DFT results

- Mo(NH)I2* → MoNI2* + H* on the Mo/N-terminated β-Mo2N(001) surface: harmonic transition-state theory on RPBE//rev-vdW-DF2 log10 of the site-normalized backward rate constant in s⁻¹ at unit coverages, 300 °C 1.2
- decomposition of adsorbed SiBrN(CH3)2 to adsorbed SiN(CH3)2 and adsorbed Br on the silicon-terminated (10-11) face of hexagonal MoSi2: harmonic transition-state theory on r2SCAN+rVV10//rev-vdW-DF2 (remark: the same calculation in rev-vdW-DF2 missed its lab check on barriers; the surface itself rearranges) log10 of the site-normalized backward rate constant in s⁻¹ at unit coverages, 300 °C 2.8
- SiBrCH3* dissociation into CH3* and SiBr* on Mo(110): harmonic transition-state theory on RPBE//rev-vdW-DF2 (remark: a reactant or product has no intact minimum) log10 of the site-normalized backward rate constant in s⁻¹ at unit coverages, 300 °C 3.0
- BHOC(CH3)(CHC(CH3)(O))* → BOC(CH3)(CHC(CH3)(O))* + H* on Rh(211): harmonic transition-state theory on RPBE//rev-vdW-DF2 log10 of the site-normalized backward rate constant in s⁻¹ at unit coverages, 300 °C 7.8
- RuO2* → RuO* + O* on Ru(0001) precovered with 3.9 C/nm², in-plane cell area 1.02 nm²: harmonic transition-state theory on r2SCAN+rVV10//rev-vdW-DF2 (remark: the same calculation in rev-vdW-DF2 missed its lab check on clean surfaces' barriers; the layer rearranges into a higher form than its reference, and a lower one may exist; the search may have missed a lower arrangement of the layer) log10 of the site-normalized backward rate constant in s⁻¹ at unit coverages, 300 °C 9.1
- Al(CH3)2Br* dissociation into Al(CH3)Br* and CH3* on W(110): harmonic transition-state theory on r2SCAN+rVV10//rev-vdW-DF2 (remark: the same calculation in rev-vdW-DF2 missed its lab check on barriers; a bond is so stretched that an adsorbate may be little more than its pieces; no saddle, as the path falls straight to the products; a reactant or product has no intact minimum) log10 of the site-normalized backward rate constant in s⁻¹ at unit coverages, 300 °C 7.3
- reaction of adsorbed TaI5 with adsorbed Al to form adsorbed TaI4 and adsorbed AlI on the Al-terminated (110) facet of Al3Ta: harmonic transition-state theory on optB88-vdW//rev-vdW-DF2 (remark: the same calculation in rev-vdW-DF2 missed its lab check on barriers; the surface itself rearranges; close to its periodic image, so may depend on the cell's size) log10 of the site-normalized backward rate constant in s⁻¹ at unit coverages, 300 °C 3.2
- the reaction Si3H8* → SiH3SiH2* + SiH3* on Si-terminated Mo3Si(110): harmonic transition-state theory on r2SCAN+rVV10//rev-vdW-DF2 (remark: the same calculation in rev-vdW-DF2 missed its lab check on barriers; an adsorbate has partly split; an earlier saddle may be higher; it probably has a faster way to split) log10 of the site-normalized backward rate constant in s⁻¹ at unit coverages, 300 °C -2.1
- reaction Cu(cyclo[CH2CH2CHCHCH2CHCHCH])* → Cu* + cyclo[CH2CH2CHCHCH2CHCHCH]* on Al-terminated θ-CuAl2(001): harmonic transition-state theory on optB88-vdW//rev-vdW-DF2 (remark: the same calculation in rev-vdW-DF2 missed its lab check on barriers; the surface itself rearranges; the saddle has no imaginary mode on a rigid slab) log10 of the site-normalized backward rate constant in s⁻¹ at unit coverages, 300 °C 10.0
- surface reaction SiI2CH2CHCH2_ads → SiICH2CHCH2_ads + I_ads on NiSi(111), Ni/Si termination: harmonic transition-state theory on optB88-vdW//rev-vdW-DF2 (remark: the same calculation in rev-vdW-DF2 missed its lab check on barriers; the surface itself rearranges) log10 of the site-normalized backward rate constant in s⁻¹ at unit coverages, 300 °C 7.1
- the reaction SiH3SiHSiH3* → SiH3SiH* + SiH3* on Si-terminated TaSi2(10-12): harmonic transition-state theory on rev-vdW-DF2 (remark: this method missed its lab check on barriers; the saddle has no imaginary mode on a rigid slab; the saddle is mainly another motion than the bond's breaking; further bonds break past the saddle) log10 of the site-normalized backward rate constant in s⁻¹ at unit coverages, 300 °C 4.2
- CNH* → NH* + C* on the Si/Ti-terminated C54-TiSi2(131) surface (a < b < c): harmonic transition-state theory on optB88-vdW//rev-vdW-DF2 (remark: the same calculation in rev-vdW-DF2 missed its lab check on barriers; the surface itself rearranges) log10 of the site-normalized backward rate constant in s⁻¹ at unit coverages, 300 °C -4.4
- the reaction AlH2(N(CH3)3)* → AlH2* + N(CH3)3* on Ir(111): harmonic transition-state theory on rev-vdW-DF2 (remark: this method missed its lab check on barriers; a bond is so stretched that an adsorbate may be little more than its pieces) log10 of the site-normalized backward rate constant in s⁻¹ at unit coverages, 300 °C 4.5
- elementary step CHCC* → CH* + C2* over the Si termination of CoSi2(111) covered by an additional 16.1 Si atoms per nm², in-plane cell area 1.12 nm²: harmonic transition-state theory on optB88-vdW//rev-vdW-DF2 (remark: the same calculation in rev-vdW-DF2 missed its lab check on clean surfaces' barriers; the barrier may be too high, as the path starts above the reactants' lowest state; the surface itself rearranges; the products may have a lower form, or attract) log10 of the site-normalized backward rate constant in s⁻¹ at unit coverages, 300 °C 5.4
- elementary step Al(acac)(N(CH3)2)2* → Al(acac)(N(CH3)2)* + N(CH3)2* over Al3Sc(111) with mixed Al/Sc termination, acac: acetylacetonate: harmonic transition-state theory on RPBE//rev-vdW-DF2 log10 of the site-normalized backward rate constant in s⁻¹ at unit coverages, 300 °C 4.5, log10 of the reaction probability per gas-surface collision at 300 °C -15.5
- reaction Al(CH3)2* + CuCl* → Al(CH3)2Cl* + Cu* on Cu(111): harmonic transition-state theory on rev-vdW-DF2 (remark: this method missed its lab check on barriers; the path may rise further; only an estimate, as no saddle converged) log10 of the site-normalized backward rate constant in s⁻¹ at unit coverages, 300 °C 12.4
- the reaction CH3CH* → CH3* + CH* on Si-terminated PtSi(011) (axes b < a < c): harmonic transition-state theory on RPBE//rev-vdW-DF2 (remark: the surface itself rearranges) log10 of the site-normalized backward rate constant in s⁻¹ at unit coverages, 300 °C -7.3
- SiH3OC(CH3)(CHC(CH3)(O))* → acac* + SiH3* on Co/Si-terminated CoSi(100), acac: acetylacetonate: harmonic transition-state theory on r2SCAN+rVV10//rev-vdW-DF2 (remark: the same calculation in rev-vdW-DF2 missed its lab check on barriers; it probably has a faster way to split; the slab's lower magnetic state isn't used) log10 of the site-normalized backward rate constant in s⁻¹ at unit coverages, 300 °C 2.6, log10 of the reaction probability per gas-surface collision at 300 °C 0.0
- SiI3OC(CH3)(CHC(CH3)(O))(a) fragmentation to acac(a) + SiI3(a) on (110)-oriented CsCl-type RuSi with Ru and Si in the terminating layer, acac: acetylacetonate: harmonic transition-state theory on RPBE//rev-vdW-DF2 (remark: it probably has a faster way to split; only an estimate, as no saddle converged) log10 of the site-normalized backward rate constant in s⁻¹ at unit coverages, 300 °C -6.7, log10 of the reaction probability per gas-surface collision at 300 °C -21.7
- the reaction Al(dmap)I2* → Al(dmap)I* + I* on Al/Ni-terminated NiAl(110), dmap: 1-dimethylamino-2-propoxide: harmonic transition-state theory on rev-vdW-DF2 (remark: this method missed its lab check on barriers; the barrier may be far too high, as the path may not begin at the reactant's lowest pose; the path may not begin at the reactant's pose; no saddle was found on the path) log10 of the site-normalized backward rate constant in s⁻¹ at unit coverages, 300 °C 1.3, log10 of the reaction probability per gas-surface collision at 300 °C 0.0
- CH3C(C)NCCHN* → CH3C(C)NC* + HCN* on Al/Co-terminated CoAl(110): harmonic transition-state theory on r2SCAN+rVV10//rev-vdW-DF2 (remark: the same calculation in rev-vdW-DF2 missed its lab check on barriers; the energy of spin polarization is rev-vdW-DF2's; the program warned about an electronic state; the slab's lower magnetic state isn't used) log10 of the site-normalized backward rate constant in s⁻¹ at unit coverages, 300 °C -3.8
- the reaction SiCl2I2* → SiCl2I* + I* on Si-terminated TiSi(210) (axes b < c < a): harmonic transition-state theory on RPBE//rev-vdW-DF2 (remark: the barrier may be too low, as DFT didn't follow the whole path; it probably has a faster way to split) log10 of the site-normalized backward rate constant in s⁻¹ at unit coverages, 300 °C 5.4, log10 of the reaction probability per gas-surface collision at 300 °C -0.7
- the reaction NH3* + Br* → NH2* + HBr* on Al-terminated Al3Ti(110): harmonic transition-state theory on r2SCAN+rVV10//rev-vdW-DF2 (remark: the same calculation in rev-vdW-DF2 missed its lab check on barriers; a lower path, on which other bonds change too, may exist) log10 of the site-normalized backward rate constant in s⁻¹ at unit coverages, 300 °C 8.5
- the reaction NH2* + O* → NH* + OH* on Si-terminated IrSi(011) (axes b < a < c): harmonic transition-state theory on rev-vdW-DF2 (remark: this method missed its lab check on barriers) log10 of the site-normalized backward rate constant in s⁻¹ at unit coverages, 300 °C 12.5
- Al(CH3)2Cl* + Ti(CH3)Cl3* ⟶ Al(CH3)2Cl2* + Ti(CH3)Cl2* step at the Al-terminated γ-TiAl (110) slab: harmonic transition-state theory on r2SCAN+rVV10//rev-vdW-DF2 (remark: the same calculation in rev-vdW-DF2 missed its lab check on barriers; the energy of spin polarization is rev-vdW-DF2's; the saddle is only one stage's, and another may be higher; DFT didn't follow the whole path; the slab's lower magnetic state isn't used) log10 of the site-normalized backward rate constant in s⁻¹ at unit coverages, 300 °C 9.1
- Al(CH3)Cl2* dissociation into AlCl2* and CH3* on Co(0001): harmonic transition-state theory on RPBE//rev-vdW-DF2 (remark: no saddle, as the path falls straight to the products; a reactant or product has no intact minimum) log10 of the site-normalized backward rate constant in s⁻¹ at unit coverages, 300 °C 8.4